{"compound": "Sc2CSe", "space_group": "R3m", "system": "(11-20) surface, 9.5 Å film", "method": "r2SCAN", "surface formation energy [J m⁻²]": 0.72}
{"compound": "(110) cubic PbBaSO6 surface", "space_group": "F-43m", "system": "film 5.9 angstroms in thickness", "method": "r2SCAN", "remark": "doubtful: it includes the strain energy of another functional's geometry", "surface formation energy [J m⁻²]": 0.22}
{"compound": "(11-20) rhombohedral AlAg surface", "space_group": "R-3m", "system": "film 4.4 angstroms in thickness", "method": "optB88-vdW", "remark": "doubtful: it includes the strain energy of another functional's geometry", "surface formation energy [J m⁻²]": 1.05}
{"compound": "(110) tetragonal InAgY surface", "space_group": "I4mm", "system": "film 7.4 angstroms in thickness", "method": "PBE", "surface formation energy [J m⁻²]": 0.70}
{"compound": "hcp Cu", "space_group": "P63/mmc", "system": "(10-11) surface, 7.9 Å film", "measured": "Cu (Fm-3m): mean surface energy = 1.725 J/m² (crystal-vapor)", "method": "PBE", "surface formation energy [J m⁻²]": 1.38}
{"compound": "ScCu3In2O6", "space_group": "C2/m", "system": "(010) surface, 14.8 Å film", "method": "PBEsol", "surface formation energy [J m⁻²]": 0.96}
{"compound": "HfWO4", "space_group": "Cmmm", "system": "(010) surface, 6.9 Å film", "method": "LDA", "remark": "doubtful: it includes the strain energy of another functional's geometry", "surface formation energy [J m⁻²]": 1.18}
{"compound": "(0001) trigonal W2Ti surface", "space_group": "P-3m1", "system": "film 16.5 angstroms in thickness", "method": "PBE", "remark": "doubtful: it includes the strain energy of another functional's geometry", "surface formation energy [J m⁻²]": 3.71}
{"compound": "(100) tetragonal ordered AlP0.6Sb0.4 surface", "space_group": "I-4m2", "system": "film 4.1 angstroms in thickness", "method": "PBE", "remark": "doubtful: it includes the strain energy of another functional's geometry", "surface formation energy [J m⁻²]": 0.57}
{"compound": "(100) monoclinic niobium diarsenide surface", "space_group": "C2/m", "system": "film 16.4 angstroms in thickness", "method": "rSCAN", "remark": "doubtful: it includes the strain energy of another functional's geometry", "surface formation energy [J m⁻²]": 1.55}
{"compound": "(10-10) hexagonal Hf5Sc surface", "space_group": "P-62m", "system": "film 9.5 angstroms in thickness", "method": "r2SCAN", "remark": "doubtful: it includes the strain energy of another functional's geometry", "surface formation energy [J m⁻²]": 2.10}
{"compound": "(11-20) trigonal MnCdTe2 surface", "space_group": "P-3m1", "system": "film 6.1 angstroms in thickness", "method": "MACE-MPA-0 (machine-learned potential)", "surface formation energy [J m⁻²]": 0.25}
{"compound": "Cr3Si", "space_group": "Fm-3m", "system": "(110) surface, 4.0 Å film", "method": "PBEsol", "remark": "doubtful", "surface formation energy [J m⁻²]": 2.65}
{"compound": "(001) tetragonal ordered Hf0.2Ti0.8N surface", "space_group": "I4/m", "system": "film 4.3 angstroms in thickness", "method": "r2SCAN", "remark": "doubtful: it includes the strain energy of another functional's geometry", "surface formation energy [J m⁻²]": 1.57}
{"compound": "(10-10) hexagonal CoTiSi surface", "space_group": "P-62m", "system": "film 20.6 angstroms in thickness", "method": "CHGNet 0.3.0 (machine-learned potential)", "surface formation energy [J m⁻²]": 1.75}
{"compound": "(11-20) CuPt-ordered Ga0.5Al0.5As surface", "system": "film 16.1 angstroms in thickness", "method": "PET-OMAD-S (machine-learned potential)", "surface formation energy [J m⁻²]": 0.71}
{"compound": "(110) tetragonal InScYN3 surface", "space_group": "I4mm", "system": "film 7.0 angstroms in thickness", "method": "PET-OMAD-S (machine-learned potential)", "surface formation energy [J m⁻²]": 0.97}
{"compound": "(100) orthorhombic ordered RuP0.5Sb0.5 surface", "space_group": "Pmn21", "system": "film 6.3 angstroms in thickness", "method": "MACE-MPA-0 (machine-learned potential)", "surface formation energy [J m⁻²]": 1.21}
{"compound": "(11-20) CuPt-ordered In0.5Ga0.5P surface", "space_group": "R3m", "system": "film 8.0 angstroms in thickness", "method": "AM05", "remark": "doubtful: it includes the strain energy of another functional's geometry", "surface formation energy [J m⁻²]": 0.61}
{"compound": "CsTlClI", "space_group": "P4mm", "system": "(110) surface, 3.5 Å film", "method": "PBE", "surface formation energy [J m⁻²]": 0.09}
{"compound": "Fe3Si", "space_group": "Fm-3m", "system": "(110) surface, 5.9 Å film", "method": "BLYP", "remark": "doubtful: it includes the strain energy of another functional's geometry", "surface formation energy [J m⁻²]": 1.60}
{"compound": "(110) cubic ruthenium dioxide surface", "space_group": "Pa-3", "system": "film 3.4 angstroms in thickness", "method": "r2SCAN", "surface formation energy [J m⁻²]": 1.63}
{"compound": "(10-10) L11 CuNi surface", "system": "film 5.0 angstroms in thickness", "method": "optB88-vdW", "remark": "doubtful: it includes the strain energy of another functional's geometry", "surface formation energy [J m⁻²]": 2.42}
{"compound": "(110) tetragonal ScYN2 surface", "space_group": "P4/mmm", "system": "film 11.8 angstroms in thickness", "method": "WC", "remark": "doubtful: it includes the strain energy of another functional's geometry", "surface formation energy [J m⁻²]": 1.07}
{"compound": "(100) epsilon-dititanium nitride surface", "space_group": "P42/mnm", "system": "film 14.9 angstroms in thickness", "method": "r2SCAN", "surface formation energy [J m⁻²]": 3.03}
{"compound": "(11-20) trigonal TiZrHfN3 surface", "space_group": "P3m1", "system": "film 7.8 angstroms in thickness", "method": "r2SCAN", "surface formation energy [J m⁻²]": 2.84}
{"compound": "trogtalite (cobalt diselenide)", "system": "(001) face, film 5.8 angstroms in thickness", "method": "PBE", "surface formation energy [J m⁻²]": 0.37}
{"compound": "(100) monoclinic Mo5Ti surface", "space_group": "P2/m", "system": "film 5.5 angstroms in thickness", "method": "MACE-MPA-0 (machine-learned potential)", "surface formation energy [J m⁻²]": 3.19}
{"compound": "(100) tetragonal thorium oxyselenide surface", "space_group": "P4/nmm", "system": "film 4.0 angstroms in thickness", "method": "PBEsol", "surface formation energy [J m⁻²]": 0.65}
{"compound": "(10-10) trigonal AlIn5N6 surface", "space_group": "P31m", "system": "film 10.4 angstroms in thickness", "method": "PW91", "remark": "doubtful: it includes the strain energy of another functional's geometry", "surface formation energy [J m⁻²]": 1.41}
{"compound": "(11-20) rhombohedral silver surface", "space_group": "R-3m", "system": "film 8.6 angstroms in thickness", "measured": "Ag (Fm-3m): mean surface energy = 1.14 J/m² (crystal-vapor)", "method": "EAM (force field)", "surface formation energy [J m⁻²]": 1.08}
{"compound": "scotlandite (lead sulfite)", "system": "(010) face, film 8.0 angstroms in thickness", "method": "PBE", "remark": "doubtful: it includes the strain energy of another functional's geometry", "surface formation energy [J m⁻²]": 0.38}